At the r2SCAN level, O4 Pt1 Sr2(110) (Pbam) shows a surface energy of 1.1 J/m2. According to r2SCAN, Ba15 K1 Np1 O40 W7(001) (Cm) has a surface energy of 0.5 J/m2. According to r2SCAN, O1 Os2 Sn1 Ti3(331) (Fd-3m) has a surface energy of 1.8 J/m2. At the r2SCAN level, Al1 Ca1 Pd4(21-30) (P6/mmm) shows a surface energy of 1.4 J/m2. At the r²SCAN+rVV10 level, As4 Be1 Hg1 Si2(100) (I-4) shows a surface energy of 0.7 J/m2. According to r²SCAN+rVV10, the (10-1) surface of GdSc22AlTe12S24 (Pm) has a surface energy of 0.6 J/m2. At the r2SCAN level, Cl1 La4 P1 S10 Sc4(100) (P1) shows a surface energy of 0.8 J/m2. According to r2SCAN, the (0001) surface of ScZrBS2 (P3m1) has a surface energy of 0.0 J/m2. According to r2SCAN, Ba4 Cu5 Nd2 O14 Ta1(101) (P4/mbm) has a surface energy of 1.3 J/m2. According to r2SCAN, the (101) surface of Na2TiGeO5 (P4/nmm) (another cut) (remark: may be polar) has a surface energy of 1.2 J/m2. At the r²SCAN+rVV10 level, Bi16 F32 O7 S1(110) (P1) shows a surface energy of 0.5 J/m2. According to r2SCAN, the (301) surface of Zr2N (P42/mnm) has a surface energy of 2.2 J/m2. According to r²SCAN+U, Al2 Mn1 Ni1 O6(0001) (R3) has a surface energy of 1.6 J/m2. According to r2SCAN, Ca2 In1 O6 Ta1(100) (P2_1/c) has a surface energy of 1.4 J/m2. According to r2SCAN, Al2 Fe1 Os1 Ta2(10-1) (P2_1/m) has a surface energy of 2.6 J/m2. According to r²SCAN+U+rVV10, low-temperature orthorhombic lanthanum cuprate(110) has a surface energy of 1.3 J/m2.